{"compound": "beta-silicon nitride", "space_group": "No. 176", "system": "nearest-neighbor Si_N–Si_N pair, charge +1, spin 1/2, on the N site with 3 Si at a mean 1.73 Å and the N site with 3 Si at a mean 1.73 Å, about C3 symmetry, nucleus: Si with 4 Si at 2.20 to 2.43 Å, part of the defect, 2.43 Å from the atom with the most spin", "method": "r2SCAN on HSE06 geometries", "remark": "this charge is never the stable one", "net spin on the atom (in its Voronoi cell) [electrons]": 0.299}